Simulation summary

Q: What does r²SCAN give for HfTi3As4 (P3m1, #156)?
A: The average net Bader charge per Hf atom is 1.69 e, the average net Bader charge per Ti atom is 1.45 e and the average net Bader charge per As atom is -1.51 e.

Task: estimate the r2SCAN+U+rVV10 result for FeICl5 (C2/c, #15).
Answer: absolute value of the spin moment μS at the Fe site (SOC included) 3.85 μB, absolute value of the spin moment μS at the I site (SOC included) 0.30 μB and net spin moment with SOC 4.03 μB per formula unit

Q: What does r²SCAN give for CaY3Ir (P21/m, #11)?
A: The average Bader volume per Ca atom is 20.8 Å^3, the average Bader volume per Y atom is 30.3 Å^3 and the average Bader volume per Ir atom is 40.8 Å^3.

Task: estimate the r2SCAN+rVV10 result for Tl2MnZr2Se6 (C2/m, #12).
Answer: Tl 6s electron count per atom (filled states) 1.9, occupied Tl 6s band center relative to the valence band maximum -4.86 eV, Tl 6p electron count per atom (filled states) 0.9, Mn 3d electron count per atom (filled states) 5.3, occupied Mn 3d band center relative to the valence band maximum -2.98 eV and Zr 4d electron count per atom (filled states) 2.6